DFT results

| compound | space group | method | result |
|---|---|---|---|
| K2ZrOsO6 | Fm-3m | HSE | calculated smallest direct gap 0.95 eV |
| MgGa2Br8 | C2/m | r2SCAN+rVV10 | electron effective mass 0.51 mₑ |
| Eu3Sc2Sb3O14 | Cm | r²SCAN | D(E_F) with spin-orbit interaction 0.66 per eV per atom |
| LiLa2FeO6 | R-3 | HSE | max abs(m) in Fe atomic spheres 2.66 μ_B |